Calculated properties

Formula	Symmetry	Case	Functional	Remark	Result
the reaction AlH3I* + TaI4* → TaHI4* + AlH2I* on Al-terminated Al3Ta(110)	-	-	RPBE//rev-vdW-DF2	-	transition-state energy relative to the separately adsorbed reactants 1.02 eV
Ga_S in free-standing monolayer GaS	-	-	r²SCAN+rVV10	not checked against measurements	E_f (q = 0) vs. solid Ga and α-S 3.96 eV; defect formation energy in the neutral charge state, Ga-rich limit 2.49 eV; defect formation energy in the neutral charge state, S-rich limit 5.42 eV
hcp Ru(0001) / hcp Ru(0001) interface with 28.1 O atoms per nm² inserted	-	layers listed bottom to top, close-packed directions aligned	DFT (r2SCAN)	this method missed its lab check; an idealized interface; a small or negative work is unsure; a lower structure may exist	W_sep at the weakest cut 0.07 J/m²
bare tungsten(110)	-	reaction AlMe2(OiPr) → AlC4H10O* + CH3* (AlMe2(OiPr) = isopropoxodimethylaluminium), 1.13 nm² of surface per supercell	optB88-vdW//r²SCAN+rVV10	not checked against measurements	E(adsorbed products) − E(separated reactants), with the surface annealed -2.83 eV
HZO	Pc, monoclinic	O(i)-H(i) pair, ordered alloy, lowest-energy configuration for each charge state	DD-r²SCAN	not checked against measurements	relaxation volume for q = -1, EF at the VBM 9.4 Å^3; defect relaxation volume in charge state -1 at EF = E_CBM 7.2 Å^3; change in formation energy per unit tensile biaxial strain in the (001) plane for charge state -1 with the Fermi level at the valence band maximum -106 meV/%; slope of defect formation energy vs. tensile strain, uniaxial stress along [100], charge -1, Fermi level at the valence band edge -27 meV/%
β-Si3N4(0001) surface with 6.0 NH2 and 6.0 NH groups per nm²	-	Cl atom (bonded to In; one of 3 alike) of intact adsorbed InCl3, surface coverage 0.67 nm⁻²	HSE06 ΔSCF on r²SCAN+rVV10 geometries	its lab check passed, but had no case like this	Cl 2p3/2 BE (vs. E_vac of the adsorbate-free surface, one-point calibration to experiment) 202.90 eV
titanium monocarbide	Fm-3m, cubic	Cu(Ti) center	optB86b-vdW on r²SCAN geometries	not checked against measurements	dissolution energy of Cu with elemental bulk Cu and Ti as reference states 6.38 eV
gaseous Sb(SiMe3)2	-	name: bis(trimethylsilyl)antimony	PBE0-D3(BJ)//ωB97X-D3(BJ)	not checked against measurements	first vertical ionization energy 7.39 eV; VEA 1.48 eV; EA_adiab 1.67 eV; anion VDE 1.84 eV